First-principles data

At the G0W0 from r2SCAN level, FeB4 (iron boride) (space group #58) shows a G0W0 electron lifetime at 2 eV of 3.7 fs, a G0W0 electron inelastic mean free path at 2 eV of 1.4 nm, a G0W0 electron inelastic mean free path at 5 eV of 1.5 nm, a G0W0 quasiparticle lifetime of holes 2 eV below the Fermi level of 5.9 fs and a hole IMFP at 2 eV (G0W0) of 1.54 nm.

At the G0W0 from r2SCAN level, Zr2Se3 (zirconium selenide) (space group #12) shows a G0W0 electron lifetime at 2 eV of 2.9 fs, a G0W0 electron inelastic mean free path at 2 eV of 0.7 nm, a G0W0 electron inelastic mean free path at 5 eV of 0.7 nm, a G0W0 quasiparticle lifetime of holes 2 eV below the Fermi level of 15.3 fs and a hole IMFP at 2 eV (G0W0) of 5.3 nm.

According to G0W0 from r2SCAN, CuAsTe (space group #62) has a G0W0 electron lifetime at 2 eV of 8.9 fs, a G0W0 electron inelastic mean free path at 2 eV of 3.05 nm, a G0W0 electron inelastic mean free path at 5 eV of 1.6 nm, a G0W0 quasiparticle lifetime of holes 2 eV below the Fermi level of 6.0 fs and a hole IMFP at 2 eV (G0W0) of 1.7 nm.

According to G0W0 from r2SCAN, C11b Ti2Pd has a G0W0 electron lifetime at 2 eV of 3.9 fs, a G0W0 electron inelastic mean free path at 2 eV of 1.2 nm, a G0W0 electron inelastic mean free path at 5 eV of 0.7 nm, a G0W0 quasiparticle lifetime of holes 2 eV below the Fermi level of 3.2 fs and a hole IMFP at 2 eV (G0W0) of 1.5 nm.

At the G0W0 from r2SCAN level, D024 ZrPt3 shows a G0W0 electron lifetime at 2 eV of 17.9 fs, a G0W0 electron inelastic mean free path at 2 eV of 4.7 nm, a G0W0 electron inelastic mean free path at 5 eV of 1.0 nm, a G0W0 quasiparticle lifetime of holes 2 eV below the Fermi level of 12.6 fs and a hole IMFP at 2 eV (G0W0) of 3.6 nm.

According to G0W0 from r2SCAN, A15 V3Sb has a G0W0 electron lifetime at 2 eV of 6.5 fs, a G0W0 electron inelastic mean free path at 2 eV of 1.2 nm, a G0W0 electron inelastic mean free path at 5 eV of 0.5 nm, a G0W0 quasiparticle lifetime of holes 2 eV below the Fermi level of 4.2 fs and a hole IMFP at 2 eV (G0W0) of 0.8 nm.

According to G0W0 from r2SCAN, Nb3Se4 (space group P63/m) has a G0W0 electron lifetime at 2 eV of 6.0 fs, a G0W0 electron inelastic mean free path at 2 eV of 1.0 nm, a G0W0 electron inelastic mean free path at 5 eV of 0.4 nm, a G0W0 quasiparticle lifetime of holes 2 eV below the Fermi level of 5.2 fs and a hole IMFP at 2 eV (G0W0) of 1.3 nm.

According to G0W0 from r2SCAN, Th5AsS4 (space group Immm) has a G0W0 electron lifetime at 2 eV of 7.2 fs, a G0W0 electron inelastic mean free path at 2 eV of 0.8 nm, a G0W0 electron inelastic mean free path at 5 eV of 0.4 nm, a G0W0 quasiparticle lifetime of holes 2 eV below the Fermi level of 3.4 fs and a hole IMFP at 2 eV (G0W0) of 1.92 nm.

At the G0W0 from r2SCAN level, CaZnGa4 (space group Cmcm) (start: r²SCAN) shows a G0W0 electron lifetime at 2 eV of 13.6 fs, a G0W0 electron inelastic mean free path at 2 eV of 8.4 nm, a G0W0 quasiparticle lifetime of holes 2 eV below the Fermi level of 11.9 fs, a hole IMFP at 2 eV (G0W0) of 8.6 nm and a G0W0 electron inelastic mean free path at 5 eV of 1.1 nm.

At the G0W0 from r2SCAN level, Sc4Ni3Ga (space group Im-3m) shows a G0W0 electron lifetime at 2 eV of 6.1 fs, a G0W0 electron inelastic mean free path at 2 eV of 1.53 nm, a G0W0 electron inelastic mean free path at 5 eV of 0.3 nm, a G0W0 quasiparticle lifetime of holes 2 eV below the Fermi level of 5.2 fs and a hole IMFP at 2 eV (G0W0) of 0.6 nm.

According to G0W0 from r2SCAN, WC-type ZrSe (space group #187) has a G0W0 electron lifetime at 2 eV of 9.5 fs, a G0W0 electron inelastic mean free path at 2 eV of 4.7 nm, a G0W0 electron inelastic mean free path at 5 eV of 0.9 nm, a G0W0 quasiparticle lifetime of holes 2 eV below the Fermi level of 6.2 fs and a hole IMFP at 2 eV (G0W0) of 3.0 nm.

At the G0W0 from r2SCAN level, Ti4VN4 (titanium vanadium nitride) (space group #87) shows a G0W0 electron lifetime at 2 eV of 4.6 fs, a G0W0 electron inelastic mean free path at 2 eV of 0.8 nm, a G0W0 electron inelastic mean free path at 5 eV of 0.3 nm, a G0W0 quasiparticle lifetime of holes 2 eV below the Fermi level of 4.8 fs and a hole IMFP at 2 eV (G0W0) of 1.35 nm.

At the G0W0 from r2SCAN level, Pt5HgP (platinum mercury phosphide) (space group #123) shows a G0W0 electron lifetime at 2 eV of 11.5 fs, a G0W0 electron inelastic mean free path at 2 eV of 8.1 nm, a G0W0 electron inelastic mean free path at 5 eV of 2.3 nm, a G0W0 quasiparticle lifetime of holes 2 eV below the Fermi level of 4.8 fs and a hole IMFP at 2 eV (G0W0) of 1.27 nm.

According to G0W0 from r2SCAN, Pt2Al3 intermetallic (space group #164) has a G0W0 electron lifetime at 2 eV of 16.3 fs, a G0W0 electron inelastic mean free path at 2 eV of 13.1 nm, a G0W0 electron inelastic mean free path at 5 eV of 3.44 nm, a G0W0 quasiparticle lifetime of holes 2 eV below the Fermi level of 11.5 fs and a hole IMFP at 2 eV (G0W0) of 7.4 nm.

At the G0W0 from r2SCAN level, Ta5Al3C (tantalum aluminum carbide) (space group #193) shows a G0W0 electron lifetime at 2 eV of 8.6 fs, a G0W0 electron inelastic mean free path at 2 eV of 2.7 nm, a G0W0 electron inelastic mean free path at 5 eV of 0.5 nm, a G0W0 quasiparticle lifetime of holes 2 eV below the Fermi level of 8.3 fs and a hole IMFP at 2 eV (G0W0) of 1.4 nm.

At the G0W0 from r2SCAN level, Nb3B2 (niobium boride) (space group #127) shows a G0W0 electron lifetime at 2 eV of 17.0 fs, a G0W0 electron inelastic mean free path at 2 eV of 8.9 nm, a G0W0 electron inelastic mean free path at 5 eV of 0.9 nm, a G0W0 quasiparticle lifetime of holes 2 eV below the Fermi level of 9.7 fs and a hole IMFP at 2 eV (G0W0) of 2.6 nm.